Simulation summary

DFT-LDA gives sphalerite-structure Ga0.75Sc0.25N:Y (8.33 at.% of cations) (stress-free, Ga32Sc12Y4N48 SQS supercell, one configuration) (remark: not checked against measurements) an energy relative to the wurtzite phase of 65.9 meV per formula unit.
r²SCAN+rVV10 predicts that layered hexagonal (held flat) GaN with Ca on 25% of the cation sites and Hf on 25% of the cation sites (stress-free, one quasi-random Ga24Ca12Hf12N48 cell) (remark: not checked against measurements) has an energy relative to the wurtzite phase of 128.3 meV per formula unit.
GGA-PBEsol predicts that sphalerite-structure GaN:(Mg,Nb) with 4.17 at.% Mg and 2.08 at.% Nb relative to all cations (stress-free, Ga45Mg2NbN48 SQS supercell, one configuration) (remark: not checked against measurements) has an energy relative to the wurtzite phase of 22.9 meV per formula unit.
HSE06 on r²SCAN+rVV10 geometries predicts that ZnO in the NaCl (B1) structure containing 8.33% cadmium on the metal sites (stress-free, Zn44Cd4O48 SQS supercell, one configuration) (remark: the same calculation in r2SCAN+rVV10 missed its lab check) has an energy relative to the wurtzite phase of 256.6 meV per formula unit.